Calculated properties

amorphous In2O3, In atom (bonded to 5 O; 2.92 Å from the defect) at an O vacancy with one H 3.8 Å away (charge -1; as H on metal; the missing O was bonded to 3 In; the metals nearest to the vacant site are In at 1.8 Å, In at 1.9 Å, In at 2.2 Å, In at 3.5 Å and In at 3.5 Å) | r2SCAN (remark: such values missed their lab check, which had only other elements; a learned potential made the glass; it may ionize in a larger cell; metals trap two of the electrons, and in HSE06 such forms are almost never as stable as charge +1) | QCC C_Q for In-115: -241 MHz | ηQ: 0.49